Simulation summary

ScZr3Ni2 (Fmm2, orthorhombic) was studied in r2SCAN meta-GGA, where its enthalpy of formation equals -0.27 eV atom⁻¹.
V2Pd (Fmmm) was studied in DFT (PBEsol), where its enthalpy of formation equals -0.16 eV atom⁻¹.